Simulation summary

Tl2Ba2CaCu2O8 in I4/mmm was studied in rev-vdW-DF2, where its longitudinal velocity of sound equals 4.59 km/s, its speed of sound (shear) equals 2.55 km/s and its T_Debye equals 343 K. As measured, it has a Debye temperature of 254 K.

Within DFT-r2SCAN, Li₂WO₃(TeO₃) in P2₁/c is found to have an a-axis lattice constant of 5.390 Å, a unit-cell parameter b of 12.977 Å, a c of 8.507 Å and a unit cell parameter beta of 124.83 °.